DFT results

Compound & Symmetry & Theory & G_iso [GPa] & Orientation-averaged Young's modulus [GPa] & Orientation-averaged Poisson's ratio & Elastic modulus C11 [GPa] & Elastic modulus C12 [GPa] & Elastic modulus C13 [GPa] & experiment \\
\hline
cubic calcium boride (CaB6) & Pm-3m & vdW-DF3-opt2 & 84.6 & 215 & 0.268 & 443 & 9.9 & 9.9 & Young's modulus 451 GPa (CaB6 type) \\
skutterudite rhodium triantimonide & - & vdW-DF-cx & 54.9 & 139 & 0.263 & 189 & 52.0 & 52.0 & - \\